With r2SCAN+rVV10, we obtain for I-site Te (TeI) (3-fold site) in PtPbBi6I12 (R-3) (1 in 24) an energy of substitution of 1.16 eV.
Calculations on Mg-site Cd (CdMg) in MgPtPdAu (Pmmm) (1 in 8) with PET-OMAD-S (machine-learned potential) yield an energy of substitution of 1.17 eV.
With PBEsol, we obtain for Te-site I (ITe) in SrPdTe (P63/mmc) (1 in 18) (remark: doubtful) an energy of substitution of 1.20 eV.
With r2SCAN+rVV10, we obtain for Si-site Li (LiSi) in zinc-blende SiGe (1 in 27) (remark: doubtful) an energy of substitution of 1.80 eV.